Simulation summary

Mg3Zn2O5 (space group C2/m), +1.6% biaxial strain in the (001) plane / GLLB-SC / conduction-band effective mass: 0.34 m₀